| Compound | Space group | System | Functional | Result |
|---|---|---|---|---|
| Zr6MoAg | C2/m | point defect Pb_Mo, 1 in 4 | r2SCAN+SOC | electronic DOS in a window of about ±0.4 eV centered on the Fermi energy 1.008 states/eV per atom |
| Sc2AuGa3 | P3m1 | neutral point defect v_Au, 36-atom cell | DFT (r2SCAN) | electronic DOS in a window of about ±0.4 eV centered on the Fermi energy 0.351 states/eV per atom |
| MnPt6Ni5 | P2/m | - | hybrid DFT (HSE06) | electronic DOS in a window of about ±0.4 eV centered on the Fermi energy 0.322 states/eV per atom; spin polarization near the Fermi level -30.04 %; largest local spin magnetic moment μ_spin 4.167 μ_B |
| MoNb2AlC3 | Cm | - | DFT (r2SCAN) | electronic DOS in a window of about ±0.4 eV centered on the Fermi energy 0.347 states/eV per atom |
| Zr2TiSnTe8 | P2/m | - | TM | electronic DOS in a window of about ±0.4 eV centered on the Fermi energy 0.414 states/eV per atom |
| Cu2STe | I-42d | - | DFT (r2SCAN) | electronic DOS in a window of about ±0.4 eV centered on the Fermi energy 0.668 states/eV per atom |
| CrAl8 | I4/mmm | - | r2SCAN+rVV10 | electronic DOS in a window of about ±0.4 eV centered on the Fermi energy 0.438 states/eV per atom; spin polarization near the Fermi level 7.29 %; largest local spin magnetic moment μ_spin 3.191 μ_B |
| EuCo2Si2 | I4/mmm | - | optB86b-vdW+U | electronic DOS in a window of about ±0.4 eV centered on the Fermi energy 0.606 states/eV per atom; spin polarization near the Fermi level 16.25 %; largest local spin magnetic moment μ_spin 6.660 μ_B |
| NbRuPt2 | P4/mmm | point defect Co_Ru, 1 in 8 | DFT (PBEsol) | electronic DOS in a window of about ±0.4 eV centered on the Fermi energy 0.584 states/eV per atom; spin polarization near the Fermi level -3.01 %; net spin magnetic moment per cell 0.701 μ_B; largest local spin magnetic moment μ_spin 0.642 μ_B |
| V3Sn | P4/mmm | neutral point defect Va_Sn, 32-atom cell | r2SCAN+SOC | electronic DOS in a window of about ±0.4 eV centered on the Fermi energy 0.932 states/eV per atom |
| CaCu2Al2 | P4/nmm | - | r2SCAN-L | electronic DOS in a window of about ±0.4 eV centered on the Fermi energy 0.463 states/eV per atom |
| TaWMo2Se8 | Cm | neutral point defect Mo_Se (site 8 of 8), 24-atom cell | OFR2 | electronic DOS in a window of about ±0.4 eV centered on the Fermi energy 0.122 states/eV per atom |